Calculated properties

* BaCm2Si2S8 (Cc, #9): r²SCAN energy separation between the spin-up and spin-down valence band maxima 0.10 eV, onset of opposite-spin states above the bottom of the conduction band 0.42 eV
* Mg2CrV3O8 (R-3): r2SCAN+U energy separation between the spin-up and spin-down valence band maxima 1.21 eV, onset of opposite-spin states above the bottom of the conduction band 0.72 eV
* Ba2Mo2F11 (P32, #145): r2SCAN+U energy separation between the spin-up and spin-down valence band maxima 1.82 eV, onset of opposite-spin states above the bottom of the conduction band 1.10 eV
* Rb3GdBr6 (C2, #5): r2SCAN+rVV10 energy separation between the spin-up and spin-down valence band maxima 0.00 eV, onset of opposite-spin states above the bottom of the conduction band 1.10 eV
* CH3EuO7S (P43, #78): r2SCAN+rVV10 energy separation between the spin-up and spin-down valence band maxima 0.15 eV, onset of opposite-spin states above the bottom of the conduction band 3.92 eV
* Fr2ReF7 (C2/c, #15): r²SCAN energy separation between the spin-up and spin-down valence band maxima 2.53 eV, onset of opposite-spin states above the bottom of the conduction band 0.75 eV
* EuHfF7 (P21, #4): r²SCAN energy separation between the spin-up and spin-down valence band maxima 1.14 eV, onset of opposite-spin states above the bottom of the conduction band 3.74 eV
* La4Ti5O2S12 (Amm2, #38): r²SCAN energy separation between the spin-up and spin-down valence band maxima 0.05 eV, onset of opposite-spin states above the bottom of the conduction band 0.33 eV
* Rb4Ac3PuS8 (R-3m, #166): r2SCAN+rVV10 energy separation between the spin-up and spin-down valence band maxima 1.49 eV, onset of opposite-spin states above the bottom of the conduction band 0.70 eV
* MnScO3 (P63cm): r2SCAN+U energy separation between the spin-up and spin-down valence band maxima 0.52 eV, onset of opposite-spin states above the bottom of the conduction band 0.59 eV
* AlCr2VS6 (R3, #146): r²SCAN energy separation between the spin-up and spin-down valence band maxima 0.31 eV, onset of opposite-spin states above the bottom of the conduction band 0.62 eV
* Cs2KCrF6 (Fm-3m, #225): r2SCAN+U energy separation between the spin-up and spin-down valence band maxima 2.27 eV, onset of opposite-spin states above the bottom of the conduction band 0.84 eV
* RaVF6 (C2/m, #12): r2SCAN+U energy separation between the spin-up and spin-down valence band maxima 2.46 eV, onset of opposite-spin states above the bottom of the conduction band 0.72 eV
* Tl2CaFe3F12 (C2/m, #12): r2SCAN+U energy separation between the spin-up and spin-down valence band maxima 1.75 eV, onset of opposite-spin states above the bottom of the conduction band 0.01 eV
* MgFe3O(PO4)3 (P21/m, #11): r2SCAN+U energy separation between the spin-up and spin-down valence band maxima 0.05 eV, onset of opposite-spin states above the bottom of the conduction band 0.58 eV
* NiPtF6 (P-31c, #163): r2SCAN+U energy separation between the spin-up and spin-down valence band maxima 0.09 eV, onset of opposite-spin states above the bottom of the conduction band 0.04 eV
* C10H18Cl4CoN2O2 (P-1, #2): r2SCAN+rVV10 energy separation between the spin-up and spin-down valence band maxima 0.77 eV, onset of opposite-spin states above the bottom of the conduction band 1.16 eV
* Li2CdUS4 (P2/m, #10): r²SCAN energy separation between the spin-up and spin-down valence band maxima 1.34 eV, onset of opposite-spin states above the bottom of the conduction band 0.81 eV
* TlV5S8 (Cm, #8): r²SCAN energy separation between the spin-up and spin-down valence band maxima 0.12 eV, onset of opposite-spin states above the bottom of the conduction band 0.14 eV
* KYbP2O7·2H2O (P21/c, #14): r²SCAN energy separation between the spin-up and spin-down valence band maxima 0.14 eV, onset of opposite-spin states above the bottom of the conduction band 4.60 eV
* RbCuIrCl6 (C2): r2SCAN+rVV10 energy separation between the spin-up and spin-down valence band maxima 0.11 eV, onset of opposite-spin states above the bottom of the conduction band 2.05 eV
* C38H30CuN4O4 (P-1, #2): r2SCAN+rVV10 energy separation between the spin-up and spin-down valence band maxima 0.21 eV, onset of opposite-spin states above the bottom of the conduction band 0.37 eV
* Cs2LaCeS4 (P-3m1, #164): r2SCAN+rVV10 energy separation between the spin-up and spin-down valence band maxima 2.08 eV, onset of opposite-spin states above the bottom of the conduction band 0.06 eV
* alpha-KMo2O2(PO4)(P2O7): r2SCAN+U energy separation between the spin-up and spin-down valence band maxima 1.23 eV, onset of opposite-spin states above the bottom of the conduction band 0.44 eV